Al7BN8 (space group Cm), As_N center, ordered alloy structure, 2a position with a local environment of 1 B and 3 Al at distances averaging 1.83 Å, each μ fixed at its elemental reference value
functional: DFT-HSE06
remark: not checked against measurements
defect formation energy at mid-gap: 5.11 eV
most stable charge state with the Fermi level at midgap: 0.00 e
formation energy E_f of the defect with charge +2 for a Fermi level at the top of the valence band: 2.34 eV
formation energy E_f of the defect with charge 0 for a Fermi level at the top of the valence band: 5.11 eV

gaseous SiCl(OEt), name: chloro(ethoxo)silicon
functional: binary-encounter-Bethe (BEB) theory on G0W0 levels//ωB97X-D3(BJ)
remark: not checked against measurements
total electron-impact ionization cross section Q_ion(70 eV): 14.0 Å²
total electron-impact ionization cross section Q_ion(100 eV): 13.6 Å²
total electron-impact ionization cross section Q_ion(200 eV): 10.6 Å²
total electron-impact ionization cross section Q_ion(500 eV): 6.19 Å²
total electron-impact ionization cross section Q_ion(1000 eV): 3.73 Å²

bare Ir(111), ordered monolayer of the alkyne C8H6 (R-C≡CH → RCC* + ½ H2, R = phenyl), 4.49 molecules per nm², 2 per cell
functional: BEEF-vdW on rev-vdW-DF2 geometries
remark: not checked against measurements
work function of the unfunctionalized surface: 5.72 eV

rearranged amorphous SiO2 with OH, then modified by adding 1.4 HCl per nm², recoil ejection of SiCl(OH) from the surface, 1.45 nm² cell, 0 K, initial velocity along the outward normal given to the whole SiCl(OH) unit, which is anchored by 2 Si-O bonds and whose Si sits 2.65 Å below the top atom
functional: DFT-r2SCAN
remark: a learned potential made the glass
mean length of its Si-O bonds to the surface before the kick: 1.62 angstrom
initial Si-O bond length within the group: 1.61 angstrom
initial Si-Cl bond length within the group: 2.03 angstrom
initial O-H bond length within the group: 0.99 angstrom
total Bader charge of the group before recoil: 1.60 e
initial Bader charge of the Si recoil atom: 3.16 e

bare rutile GeO2(110) slab, etch step NF3(g) → F (on 1 Ge) + NF2 (on 1 O) (NF3 breaking its N-F bond), 1.07 nm² slab model
functional: r²SCAN+rVV10
remark: sensitive to the slab's thickness
fluorine–nitrogen separation in the transition state for the bond that breaks: 1.93 angstrom

reaction SiH3N(CH3)2* → N(CH3)2* + SiH3* on Co/Si-terminated CoSi(100) precovered with 1.9 (EtCp) per nm², lateral cell area: 1.56 nm²
functional: harmonic transition-state theory on RPBE//rev-vdW-DF2
remark: only an estimate, as no saddle converged; may be too fast, as any rise to the separated fragments isn't counted
decadic logarithm of the reactive sticking coefficient at 300 °C in the absence of blocking by the layer: -10.9

In-Ga-Zn oxide (amorphous, 1:1:4 metal atomic ratio), O atom (bonded to 4 Zn; 3.67 Å from the defect) at an O vacancy (charge +2; the missing O was bonded to 1 Ga and 2 Zn; nearest metals Zn at 2.1 Å, Zn at 2.3 Å, Ga at 2.9 Å, Zn at 3.1 Å and Zn at 3.2 Å)
functional: DFT-r2SCAN
remark: not checked against measurements; a learned potential made the glass; without the cell's charged background, about 0.2 eV higher per unit of positive charge; with the core hole its sign may differ
initial-state O 1s binding energy relative to the average for oxygen in the defect-free film: 0.48 eV
initial-state contribution to the O 1s binding energy shift, referenced to the same atom with no defect present: 0.27 eV

reaction Ni(CH2CHCH2)(Cp)* → Ni(CH2CHCH2)* + (Cp)* on Al/Ni-terminated NiAl(110) precovered with 12.8 Al per nm², lateral cell area: 0.94 nm²
functional: rev-vdW-DF2
remark: this method missed its lab check on clean surfaces' barriers; the barrier may be far too high, as the path may not begin at the reactant's lowest pose; the saddle has no imaginary mode on a rigid slab; DFT didn't follow the whole path; it binds differently on the clean surface; the clean surface's value is doubtful
TS energy shift, covered minus clean surface, gas-referenced: -1.54 eV

amorphous In-Ga oxide (In:Ga = 3:1), O atom (bonded to 4 In; 2.60 Å from the defect) at an O vacancy with one H 3.2 Å away (charge -1; as H on metal; the missing O was bonded to 4 In; the metals nearest to the vacant site are In at 1.8 Å, In at 1.8 Å, In at 2.4 Å, In at 3.8 Å and In at 3.8 Å)
functional: DFT-r2SCAN
remark: not checked against measurements; a learned potential made the glass; metals trap two of the electrons, and in HSE06 such forms are almost never as stable as charge +1; without the cell's charged background, about 0.2 eV higher per unit of positive charge; with the core hole its sign may differ
initial-state O 1s binding energy relative to the average for oxygen in the defect-free film: -0.37 eV
initial-state contribution to the O 1s binding energy shift, referenced to the same atom with no defect present: -0.61 eV

the gas-phase dissociative ionization e⁻ + P(NH2)(OtBu)2 → P(OtBu)2⁺ + NH2 + 2 e⁻
functional: r²SCAN-D4//ωB97X-D3(BJ)
remark: not checked against measurements
thermodynamic threshold energy at 0 K: 9.21 eV

CuInP2S6-type CuYP2S6 monolayer, paraelectric phase, on the ferroelectric lattice
functional: DFT-r2SCAN
remark: not checked against measurements
total-energy difference E_tot − E_tot(polar): 228.29 meV per 10-atom cell

bare β-Mo2N-type tetragonal W2N(001), ordered monolayer of the thiol C10H5F17S (R-SH → RS* + ½ H2, R = 1H,1H,2H,2H-perfluorodecyl), Γ = 2.18 molecules nm⁻², 2/cell
functional: rev-vdW-DF2
remark: this kind of calculation missed its lab check
ML thickness (top atom of uncoated substrate to top atom of film, leaving out H): 10.3 angstrom